Calculated properties

| crystal | symmetry | case | functional | remark | result |
|---|---|---|---|---|---|
| Ru (0001), bare | - | reaction EtSH → C2H5S* + H* (EtSH = ethanethiol), 1.01 nm² cell | rev-vdW-DF2//r2SCAN+rVV10 | r2SCAN+rVV10 missed its lab check on barriers | activation energy from the adsorbed state 0.19 eV; TS energy relative to separated reactants -1.50 eV |
| EI fragmentation YH + e⁻ → H⁺ + Y + 2e⁻ in the gas phase | - | - | ωB97M-V//ωB97X-D3(BJ) | not checked against measurements; an atom's spin-orbit lowering may be too small | thermodynamic threshold energy at 0 K 16.25 eV |
| the reactant complex of the gas-phase oxidative addition NbCp(CO)3 + Si2H6 → Nb(SiH3)2Cp(CO)3 | - | singlet | ωB97M-V//ωB97X-D3(BJ) | not checked against measurements | enthalpy relative to the separated reactants at 298 K -84.2 kJ mol⁻¹ |
| low-density amorphous InGaZnO4 (5.24 g/cm³) | - | O atom (of a hydroxyl; neighbours In at 2.11 Å (which has 5 O), Zn at 2.17 Å (4 O), Zn at 2.19 Å (4 O); H at 0.973 Å; 0.97 Å from the defect) at interstitial H (charge +1; as a hydroxyl; nearest metals In at 2.6 Å, Zn at 2.7 Å, Zn at 2.7 Å, Zn at 2.7 Å and Ga at 3.3 Å), 1 eV broadening, energy scale calibrated to ZnO's measured peak | r2SCAN with a full core hole | such values missed their lab check; a learned potential made the glass | O K-edge XANES onset energy at σ = 0.25 Mb 533.44 eV; intensity-weighted mean energy of the O K-edge absorption (528–548 eV) 539.12 eV; X-ray absorption peak energy E_p (O K edge, 1st of 2 peaks) 536.8 eV; O K-edge XAS peak position (peak 2 of 2) 545.5 eV |
| Pca2₁ Hf0.5Zr0.5O2 with 6.25% La on cation sites, compensated by vacancies on 1.56% of O sites | - | (111) film at -2% biaxial strain, one quasi-random Hf15Zr15La2O63 cell | r2SCAN+rVV10 | - | cell volume normalised by the number of cation sites 33.49 Å^3; avg. polar displacement of anions vs. ideal fluorite lattice sites 0.282 Å; mean in-plane stress (tensile positive) -7.5 GPa |
| gaseous RuH2Cl2 | - | name: dichlorodihydridoruthenium | PBE0-D3(BJ)//ωB97X-D3(BJ) | not checked against measurements | vertical ionisation energy (VIE) 9.94 eV; AIE (cation rearranges) 9.05 eV; electron affinity (vertical) 2.33 eV; adiabatic electron affinity 2.56 eV; negative-ion vertical detachment energy 2.82 eV |
| 4H-SiC | - | silicon divacancy (v_Si–v_Si), on the hexagonal site of Si and the quasi-cubic site of Si, net spin 6 μB at charge -2 and 5 μB at charge -3, in a metastable form at charge -2 and -3 | HSE06 | the same atoms are lower as another defect; the pair isn't bound at some charges; such values missed their lab check | reorganization energy in charge state -2, from the optimized geometry of charge state -3 0.32 eV; Huang–Rhys factor on the q = -2 potential energy surface, starting from the q = -3 structure 4.6; ħω_eff, charge state q = -2, along the -2/-3 configuration coordinate 60 meV; reorganization energy in charge state -3, from the optimized geometry of charge state -2 0.32 eV; Huang–Rhys factor on the q = -3 potential energy surface, starting from the q = -2 structure 4.3; ħω_eff, charge state q = -3, along the -2/-3 configuration coordinate 64 meV |
| ZrO2 | Pca21 | La on Zr's site | DD-RSH-CAM | less sure for a partly filled d or f shell; this method missed its lab check | charge-state transition level (+/-) referenced to the VBM 1.64 eV; charge-state transition level (+/-) under the CBM 4.83 eV |
| Co(CO)3(NO) on fluorinated α-Al2O3(0001), bridging F density 15.3 × 10¹⁴ cm⁻² | - | coverage 0.73 per nm², intact | ωB97M-V//r2SCAN+rVV10 | not checked against measurements | E_ad (negative values indicate attraction to the surface) -0.41 eV |
| silicon-doped ZrO2, antipolar orthorhombic phase (Pbca), dopant concentration 6.25% of cation sites | - | clamped to the polar phase's (111) plane at -1% biaxial strain, in its own lowest orientation, one quasi-random Zr30Si2O64 cell | r2SCAN+rVV10 | - | average effective coordination number of Si 4.7; mean bond distance of Si to its bonded neighbours 1.762 Å; average effective coordination number of Zr 6.7; mean bond distance of Zr to its bonded neighbours 2.142 Å; average effective coordination number of O 3.2; mean bond distance of O to its bonded neighbours 2.095 Å |
| self-trapped holes (peroxide, charge state +2) in amorphous Ga-Zn-O (Ga:Zn = 2:1) | - | on atoms within a few Å of an O site at the top of the valence band, originally bonded to Ga at 1.86 Å, Zn at 1.88 Å, Zn at 2.00 Å, Fermi level at the conduction band minimum, against the perfect film | HISS | a learned potential made the glass; not checked against measurements, and a related check on crystals missed; one site in one model; includes a lasting rearrangement of the glass | formation energy of the defect in the +2 charge state 5.63 eV |
| the gas-phase dissociative electron attachment e⁻ + GeMe(NMe2) → GeMe + NMe2⁻ | - | - | B2GP-PLYP-D3(BJ)//ωB97X-D3(BJ) | not checked against measurements | thermodynamic threshold energy at 0 K 2.89 eV |
| gas-phase reaction Si(CH3)2(N(CH3)2)2 + Si(O)(OSiH3)2 → Si(CH3)2(N(CH3)2)(OSi(OSiH3)2(N(CH3)2)) | - | second reactant: a molecular model of a silanone, which is an Si=O; surface modeled: silica | ωB97X-D3(BJ) | - | Si–N interatomic distance for the bond that reacts in the first reactant 1.73 Å; Mayer bond order in reactant 1 of the Si–N bond involved in the reaction 1.09; Hirshfeld atomic charge on silicon in reactant 1 0.43 e |
| the gas-phase dissociative ionization e⁻ + AlH2(OSiMe3) → AlH2 + OSiMe3⁺ (rearranged) + 2 e⁻ | - | - | B2GP-PLYP-D3(BJ)//ωB97X-D3(BJ) | not checked against measurements | thermodynamic threshold energy at 0 K 11.76 eV |
| gas-phase reaction cyclo[CH2CH2CH2CH2CH2CH2CHCH] → cyclo[CH2CH2CH2CH2CH2CHCHCH] + H | - | - | a collision-limit estimate on PBE0-D3(BJ) with Lindemann falloff | not checked against measurements | decadic logarithm of the maximum rate coefficient in s⁻¹ at 300 °C in 100 Pa of N2 -13.3 |
| ordered Hf0.5Zr0.5O2 | Pc, No. 7 | Co-on-Hf substitution, net spin 4 μB at charge +1 and 5 μB at charge 0, in a metastable form at charge +1 | r²SCAN | the same atoms are lower as another defect; may be a broken-symmetry spin state; a lower electronic state was found; the spin is unsure | configuration coordinate displacement ΔQ for the +1/0 transition 2.75 amu^½ Å; max. atomic displacement, +1/0 0.24 Å |
| surface reaction HF(ads) → F(ads) + H(ads) on Rh(211) | - | - | optB88-vdW//rev-vdW-DF2 | not checked against measurements | energy change of the surface reaction, each species adsorbed on its own -0.65 eV |
| CuCl2(001) | - | reaction Cu(dmae)* + Cl* + Hdmae(g) → Cu(dmae)2* + HCl(g) (dmae = 2-dimethylaminoethoxide) at a top Cu atom (originally bonded to 4 Cl), 1.67 nm² cell | RPBE//r2SCAN+rVV10 | not checked against measurements; a ligand is more a radical than an anion; a lower magnetic state may exist; a state may be metastable; its electronic state is in doubt | ligand-uptake reaction energy 0.97 eV |
| Q³ α-cristobalite SiO2(101) surface (4.9 SiOH nm⁻²) | - | band of the Si-O stretch of OH bonded to Si (mixed with the motion of the slab's own bonds; the higher in wavenumber of 2 such; one mode per cell) at the reacting site after the step Hf-O-H* + ZrCl4 → Hf-O-ZrCl3* + HCl (earlier: HfCl4 binds at O-H and loses Cl as HCl, then H2O replaces the grafted group's Cl with OH, releasing HCl (three times)), 1.6 nm² cell | rev-vdW-DF2 | such values missed their lab check in r2SCAN+rVV10; the product may have lower forms | harmonic frequency 949 1/cm |
| amorphous indium gallium zinc oxide with an atomic ratio of In:Ga:Zn = 2:1:1 | - | In atom (with a share of the trapped electrons; neighbours O at 2.13, 2.16, 2.17 and 2.39 Å; nearest metal Zn at 2.88 Å; 1.91 Å from the defect) at an O vacancy (charge 0; the missing O was bonded to 2 In and 2 Zn; nearest metals Zn at 1.6 Å, In at 1.9 Å, In at 2.2 Å, Zn at 2.4 Å and In at 3.5 Å) | HSE06 on r2SCAN geometries | such values missed their lab check, which had only other elements; a learned potential made the glass | quadrupole coupling constant C_Q of ¹¹⁵In 294 MHz; electric field gradient asymmetry parameter 0.29 |
| Si vacancy near the interface of SiO2 on 4H-SiC(11-20) | - | 2.2 Å into the 4H-SiC from interface 2, at a site bonded to 4 C | r²SCAN | one site in one model; a metastable level in HSE06; the defect moves or rebonds away from this site; includes a wider rearrangement of the stack; the same calculation in HSE06 missed its lab check | (+1/0) charge transition level above the VBM of 4H-SiC 2.05 eV; (0/-1) charge transition level above the VBM of 4H-SiC 1.65 eV |
| isolated Ni atom on defective free-standing ML 1T-TiS2 (one V_S, upper S sublayer) | - | - | RPBE on r2SCAN+rVV10 geometries | not checked against measurements | E_a for penetration of the sheet from above, from the landing site 1.10 eV; penetration barrier from below, relative to the landing site 1.67 eV |
| β-Si3N4(0001) with 6.0 OH and 6.0 NH per nm² | - | MoCl5 adsorbed, 1.50 nm² cell, gas at 10 Pa | transition-state theory on rev-vdW-DF2//r2SCAN+rVV10 | not checked against measurements; includes a surface proton's move; the slab has a lower form | lg θ_eq for molecular adsorption at 250 °C, with no reactions considered -1.7 |
| reaction SiN(C(CH3)(NCH3))(CH3)* → Me-amd* + Si* on Ru/Si-terminated CsCl-type RuSi(110) | - | Me-amd: N,N'-dimethylacetamidinate | optB88-vdW//rev-vdW-DF2 | the same calculation in rev-vdW-DF2 missed its lab check; the barrier may be far too high, as the path may not begin at the reactant's lowest pose | transition-state energy relative to the adsorbed reactant 0.38 eV |